First-principles data

At the r²SCAN+rVV10 level, AlCl3 adsorbed on TiN(111), with a full layer of O in the places of the next N (coverage 1.08 per nm², intact) (remark: an idealized termination; a bond of the surface opens) shows a shortest Cl_ads–Ti_surf bond distance of 2.35 Å, a shortest Al_ads–O_surf bond distance of 1.80 Å and a largest Al-Cl bond length change upon adsorption of 0.308 Å.
At the PBEsol ΔSCF on r²SCAN+rVV10 geometries level, a surface Al atom (bonded to 3 N and F; 1.8 Å below the adsorbate-free surface's top heavy atom) beside reacted AlCl3 (split into AlCl2 (on Al and F) and Cl (on Al)) on F-covered AlN(0001) (3 F per 4 topmost Al) (surface coverage 1.00 nm⁻²) (remark: its lab check passed, but had no case like this; the slab has an unscreened polarization field; the slab's own field lowers the top's lines by roughly 0.55 eV against the substrate's; other products may be lower) shows an E_B(Al 2p3/2) − E_B(substrate Al 2p3/2) of 0.85 eV.
According to r²SCAN-D4//ωB97X-D3(BJ), the dissociation of gaseous ZrBr into Zr and Br atoms (remark: not checked against measurements; includes a large, rough spin-orbit shift; a ground state's spin is unsure; an atom's spin-orbit lowering may be too small) has a bond strength (BDE, 0 K) of 4.46 eV.
At the r²SCAN+rVV10 level, monoclinic P21/c Hf0.5Zr0.5O2 with 6.25% cation-site Al doping and 1.56% of O sites vacant for charge compensation (coherent with the (001) plane of the polar phase at +3% biaxial strain, in its own most stable orientation, one SQS supercell (Hf15Zr15Al2O63)) (remark: not checked against measurements) shows a ⟨ε^S⟩, static relative permittivity of 18.4, a static permittivity normal to the film at fixed strain, with its long axis in the film's plane and its twofold axis in the film's plane of 20.2, a tr(ε_∞)/3 of 4.59, a lowest principal static κ at fixed strain of 15.8, an intermediate principal static dielectric constant (strain-clamped) of 18.8 and a highest principal static relative permittivity at constant strain of 20.6.
At the HSE level, ZrO2 in the tetragonal P42/nmc phase with 6.25% silicon and 6.25% cerium substitution on the cation sublattice (zero external stress, random alloy modelled by one Zr28Si2Ce2O64 SQS) (remark: not checked against measurements; the tetragonal cell is distorted, and is tetragonal only on average) shows a shortest pseudocubic lattice parameter of 5.081 Å, an intermediate pseudocubic lattice parameter of 5.083 Å and a long-axis lattice parameter of the pseudocubic cell of 5.262 Å.
According to HISS, a C dangling bond (backed by three Si, a C adatom over a second-layer C) with N in place of the C near the interface of SiO2 on the polar faces of 4H-SiC (0.4 Å into the amorphous SiO2 from interface 1, the Si face, (0001), of 4H-SiC against SiO2) (remark: one site in one model; includes a wider rearrangement of the stack; the same calculation in HSE06 missed its lab check) has a (+1/0) charge transition level above the VBM of 4H-SiC of 1.63 eV and a (0/-1) charge transition level above the VBM of 4H-SiC of 2.39 eV.
According to LDA on r²SCAN+rVV10 geometries, a free-standing (111) film of 5 cation layers cut from polar orthorhombic (Pca21) HfO2 (polar axis c, at -3% biaxial strain, with 1 × (OH⁻ added on the positive face and H⁺ added on the negative face) per 42 Å² cell) (remark: not checked against measurements; sensitive to the arrangement of H) has a vacuum-level shift on going from the negatively to the positively polarised face of 0.04 eV.
According to harmonic transition-state theory on rev-vdW-DF2, the reaction Ir(CH2CHCHCH2)(Cp)* + O* → Ir(cyclo[CCHCHCHCH])(CH2CHCHCH2)* + OH* on Ir(211) (remark: this method missed its lab check on barriers; the barrier may be far too high, as the path may not begin at the reactant's lowest pose) has a log10(k_f/s⁻¹) at 200 °C, per site at unit coverages of -0.5, a log10(k_f/s⁻¹) at 300 °C, per site at unit coverages of 1.9, a log10(k_f/s⁻¹) at 400 °C, per site at unit coverages of 3.6 and a log10 of the site-normalized backward rate constant in s⁻¹ at unit coverages, 300 °C of -12.3.
According to transition-state theory on r²SCAN+rVV10, MoO2Cl2 adsorbed on a full inhibitor layer of trimethoxy(propyl)silane (bound by Si(nPr)(OMe)3 → SiC6H15O3* + ½ H2; 1.9 per nm²) on clean Ru(0001) surface (cell footprint 1.57 nm², gas pressure set to 10 Pa) (remark: not checked against measurements; it binds more strongly between the inhibitors; the adsorbed precursor is ionized, so this holds only at about one per cell; with estimated vibrations) has a log10 θ_eq of the intact molecule at 400 °C, neglecting reactions of -5.8.
At the r²SCAN + dilute-defect thermodynamics level, the Co_{Si} defect in cubic CoSi (P213) (remark: not checked against measurements) shows an effective E_f of the defect in stoichiometric material at low T of 1.12 eV.
At the HSE06-D3//r²SCAN+rVV10 level, a substrate-free MoS2 monolayer with sulfur vacancies on 1/16 of its top-face S sites and adsorbed NH2 (molecular adsorbate, areal density 0.72 nm⁻²) (remark: not checked against measurements) shows an adsorption energy (negative if bound) of -3.49 eV.
At the rev-vdW-DF2 level, Al in place of one Cu atom 1.0 Å below the Al-terminated θ-CuAl2(001) surface (remark: run without spin, though it may be magnetic) shows an Al height above the topmost atoms of the clean surface of -0.64 Å, an off-centre displacement of the aluminum atom of 0.34 Å, a nearest Al–Al distance for the Al atom of 2.63 Å, a nearest Al–Cu separation of 2.63 Å, a partial charge on Al from Bader analysis of 0.01 e and a greatest distance moved by a host atom of 0.28 Å.
At the LAK on r²SCAN geometries level, a Ga atom (bonded to 5 O; 3.37 Å from the defect) at interstitial H (charge -1; as a hydroxyl; nearest metals Ga at 2.6 Å, Ga at 2.6 Å, In at 2.8 Å, Ga at 3.1 Å and Ga at 3.1 Å) in amorphous ternary oxide containing indium and gallium in a mole ratio of 1 to 5 (remark: such values missed their lab check; a learned potential made the glass; metals trap two of the electrons, and in HSE06 such forms are almost never as stable as charge +1) shows a NQCC C_Q for Ga-71 of 16.0 MHz.
According to detailed balance with unit sticking on rev-vdW-DF2, HCN adsorbed on Mo/N-terminated β-Mo2N(001) (remark: this method missed its lab check on binding energies) has a log10(k_des/s⁻¹) at 200 °C of -8.5, a log10(k_des/s⁻¹) at 300 °C of -4.1 and a log10(k_des/s⁻¹) at 400 °C of -1.0.
According to RPBE//r²SCAN+rVV10, the reaction GeH4(g) → GeH3* + H* (dissociative adsorption; GeH3 goes to the Si atom and H to the Ge atom) at two bonded surface atoms (bare Si and bare Ge) on otherwise H-covered Si(110) (1.25 nm² cell) (remark: r2SCAN+rVV10 missed its lab check on barriers; a lower path may exist; one fragment hasn't reached its own site) has a surface reaction barrier from the adsorbed reactant, E_act of 0.66 eV, a saddle-point energy relative to the separated reactants of 0.81 eV and an overall energy barrier (largest rise from any state to a later one) of 0.81 eV.
According to r²SCAN+rVV10, the reaction Zr-O + H2O → Zr-OH + H-O of one molecule with one Zr-O bond in vitreous ZrSiO4 (saddle-point configuration, one Zr–O bond (2.07 Å) picked for low saddle-point energy, attacked Zr bound to 5 O, leaving O shared by 3 Zr, angles of 99° and 155° with this bond) (remark: a learned potential made the glass; other bonds change too; the attacked bond doesn't fully break) has a Bader atomic charge Q of the attacked zirconium centre of 2.66 e, a leaving O Bader charge of -1.34 e, a Bader charge of the oxygen from the molecule of -1.32 e and an AIM charge on the hydrogen atom being transferred of 0.63 e.